First-principles data

compound	case	method	remark	O 1s binding energy shift without final-state effects, relative to the O average in the defect-free film [eV]	initial-state O 1s core-level shift (CLS) from the same atom's binding energy in the pristine structure [eV]
amorphous InGaZnO4 (cooled at 270 K/ps)	O atom (bonded to 2 In and 1 Zn; 3.04 Å from the defect) at an O vacancy (charge 0; the missing O was bonded to 2 In and 2 Zn; nearest metals Zn at 1.7 Å, In at 1.9 Å, In at 2.1 Å, Zn at 2.6 Å and Zn at 3.2 Å)	r²SCAN	not checked against measurements; a learned potential made the glass; with the core hole its sign may differ	-0.24	0.10